DFT results

Au2CuSn (space group R3m), -0.5% biaxial strain in the (10-10) plane
functional: PBEsol
mean density of states in a window of roughly ±0.2 eV centred on E_F: 0.347 states/eV per atom
mean carrier speed at the Fermi energy: 9.693 10⁵ m/s
E(ε) − E(0): 0.375 meV per atom
half-trace of the in-plane stress tensor (compression negative): -0.422 GPa

discandium carbide (Sc₂C) (space group R-3m)
functional: r2SCAN
mean density of states in a window of roughly ±0.2 eV centred on E_F: 0.635 states/eV per atom
mean carrier speed at the Fermi energy: 1.852 10⁵ m/s
direction-averaged ω_p: 1.781 eV
basal-plane Drude plasma energy ħω_p: 2.129 eV
intraband plasma energy for polarisation parallel to the c axis: 0.672 eV
direction-averaged resistivity scaling figure of merit (ρ_0λ): 29.09 10⁻¹⁶ Ω m²

MnP-type nickel monosilicide (space group Pnma), -2% uniaxial strain along [001]
functional: r2SCAN+rVV10
mean density of states in a window of roughly ±0.2 eV centred on E_F: 0.231 states/eV per atom
E(ε) − E(0): 2.249 meV per atom
uniaxial stress (tension positive): -3.196 GPa

AlGa₂Zr (space group I-4m2)
functional: SCAN+rVV10
mean density of states in a window of roughly ±0.2 eV centred on E_F: 0.269 states/eV per atom
mean carrier speed at the Fermi energy: 7.615 10⁵ m/s